DFT results

## Mn diffusion along the Σ5(310)[001] STGB in fcc Cu
PBEsol results
remark: the same calculation in r2SCAN missed its lab check
migration barrier of the pair of substitutional Mn and a vacancy on Cu sites (along [001]): 1.10 eV
migration barrier of the pair of substitutional Mn and a vacancy on Cu sites (along [1-30]): 1.13 eV
migration barrier of the Mn interstitial or interstitialcy (along [001]): 1.07 eV
migration barrier of the Mn interstitial or interstitialcy (along [1-30]): 1.18 eV